Computed values

Q: What does r2SCAN give for tetragonal Ti$_{2}$FeCoRh$_{2}$Al$_{2}$ (space group P-4m2)?
A: The resistivity times mean free path along worst axis is 40.1 ×10⁻¹⁶ Ω m².

Task: estimate the r2SCAN result for orthorhombic Yb$_{3}$Pd$_{2}$Ga$_{9}$ (space group Immm).
Answer: resistivity times mean free path along worst axis 25.1 ×10⁻¹⁶ Ω m²

Task: estimate the r2SCAN result for Ca5In2 (space group R-3m).
Answer: resistivity times mean free path along worst axis 262 ×10⁻¹⁶ Ω m²

Task: estimate the r2SCAN result for YFe7Co5 (space group Imm2).
Answer: resistivity times mean free path along worst axis 16.6 ×10⁻¹⁶ Ω m² and spin polarisation of current 73 %

Task: estimate the r²SCAN+rVV10 result for BiMnSn2Se5 (space group Cmc21).
Answer: resistivity times mean free path along worst axis 116 ×10⁻¹⁶ Ω m² and spin polarisation of current 79 %

Task: estimate the r2SCAN result for tetragonal SrY$_{2}$In$_{2}$ (space group P4/mbm).
Answer: resistivity times mean free path along worst axis 34.2 ×10⁻¹⁶ Ω m² and spin polarisation of current -14 %

Q: What does r2SCAN give for orthorhombic Y$_{5}$In$_{2}$Si (space group Pbam)?
A: The resistivity times mean free path along worst axis is 55.5 ×10⁻¹⁶ Ω m².

Task: estimate the r2SCAN result for tetragonal NiRhCu$_{2}$ (space group P4mm).
Answer: resistivity times mean free path along worst axis 12.5 ×10⁻¹⁶ Ω m² and spin polarisation of current 57 %

Q: What does r2SCAN give for tetragonal Sr$_{2}$CoZnN (space group P4/mmm)?
A: The resistivity times mean free path along worst axis is 26.0 ×10⁻¹⁶ Ω m².

Task: estimate the r2SCAN result for Y3In4 (space group Immm).
Answer: resistivity times mean free path along worst axis 34.1 ×10⁻¹⁶ Ω m² and spin polarisation of current 25 %

Task: estimate the r2SCAN result for monoclinic Ra$_{2}$Yb(BO$_{3}$)$_{2}$ (space group C2/m).
Answer: resistivity times mean free path along worst axis 597 ×10⁻¹⁶ Ω m²

Q: What does r²SCAN+rVV10 give for monoclinic TiTeSe (space group P2/m)?
A: The resistivity times mean free path along worst axis is 161 ×10⁻¹⁶ Ω m².

Q: What does r2SCAN give for tetragonal MnNi$_{2}$ (space group I4$_{1}$/amd)?
A: The resistivity times mean free path along worst axis is 14.5 ×10⁻¹⁶ Ω m² and the spin polarisation of current is 51 %.

Q: What does r2SCAN give for orthorhombic Fe$_{3}$CoPt$_{4}$ (space group Pmma)?
A: The resistivity times mean free path along worst axis is 13.1 ×10⁻¹⁶ Ω m² and the spin polarisation of current is 69 %.

Q: What does r2SCAN give for monoclinic Sc$_{4}$AuAsSe$_{2}$ (space group P2/m)?
A: The resistivity times mean free path along worst axis is 23.9 ×10⁻¹⁶ Ω m².

Task: estimate the r2SCAN result for hexagonal Ti$_{4}$GePN$_{2}$ (space group P-6m2).
Answer: resistivity times mean free path along worst axis 30.8 ×10⁻¹⁶ Ω m²

Q: What does r2SCAN give for tetragonal Ca$_{2}$Ni$_{4}$InSn$_{3}$ (space group P-4m2)?
A: The resistivity times mean free path along worst axis is 21.1 ×10⁻¹⁶ Ω m².

Q: What does r2SCAN give for orthorhombic BaLaAg$_{2}$ (space group Pmn2$_{1}$)?
A: The resistivity times mean free path along worst axis is 29.6 ×10⁻¹⁶ Ω m².

Task: estimate the r²SCAN+rVV10 result for orthorhombic Ba$_{3}$MgGa (space group Cmcm).
Answer: resistivity times mean free path along worst axis 158 ×10⁻¹⁶ Ω m²

Q: What does r2SCAN give for tetragonal MoCrRh$_{2}$ (space group I4/mmm)?
A: The resistivity times mean free path along worst axis is 11.6 ×10⁻¹⁶ Ω m².

Q: What does r2SCAN give for trigonal Co$_{2}$N (space group P-31m)?
A: The resistivity times mean free path along worst axis is 18.9 ×10⁻¹⁶ Ω m².

Task: estimate the r2SCAN result for orthorhombic TiW (space group Pmmn).
Answer: resistivity times mean free path along worst axis 21.5 ×10⁻¹⁶ Ω m²

Task: estimate the r²SCAN+rVV10 result for GaBi (space group P21/m).
Answer: resistivity times mean free path along worst axis 22.8 ×10⁻¹⁶ Ω m²

Q: What does r2SCAN give for Ca2Pd4As3P (space group P-4m2)?
A: The resistivity times mean free path along worst axis is 30.4 ×10⁻¹⁶ Ω m².

Task: estimate the r2SCAN result for tetragonal Zr$_{3}$Cu$_{2}$Au (space group P4mm).
Answer: resistivity times mean free path along worst axis 33.8 ×10⁻¹⁶ Ω m²

Q: What does r2SCAN give for ScMg3Rh4 (space group R-3m)?
A: The resistivity times mean free path along worst axis is 10.7 ×10⁻¹⁶ Ω m².

Task: estimate the r2SCAN result for tetragonal Sc$_{4}$Ru$_{5}$Sn (space group P4/mmm).
Answer: resistivity times mean free path along worst axis 18.8 ×10⁻¹⁶ Ω m²

Q: What does r2SCAN give for tetragonal SmCo9Si4 (space group I4/mcm, No. 140)?
A: The resistivity times mean free path along worst axis is 30.9 ×10⁻¹⁶ Ω m² and the spin polarisation of current is 97 %.

Task: estimate the r2SCAN result for orthorhombic LaIn (space group Pmma).
Answer: resistivity times mean free path along worst axis 52.1 ×10⁻¹⁶ Ω m²

Task: estimate the r2SCAN result for monoclinic SrNb$_{4}$O$_{8}$ (space group Cm).
Answer: resistivity times mean free path along worst axis 115 ×10⁻¹⁶ Ω m²

Q: What does r2SCAN give for tetragonal Ba$_{5}$Pd$_{2}$Sb (space group I4/mcm)?
A: The resistivity times mean free path along worst axis is 70.9 ×10⁻¹⁶ Ω m² and the spin polarisation of current is 2 %.

Q: What does r2SCAN give for tetragonal Mg$_{4}$AuIn$_{2}$ (space group I4/mmm)?
A: The resistivity times mean free path along worst axis is 19.5 ×10⁻¹⁶ Ω m².